DFT results

PBEsol run on Sb monomer at an A step (square microfacet) on Ru(0001) finished: distance to the nearest Ru atom (at the step's foot) = 2.72 Å, Bader charge (at the step's foot) = 0.17 e, magnitude of its Hirshfeld spin moment (at the step's foot) = 0.00 μB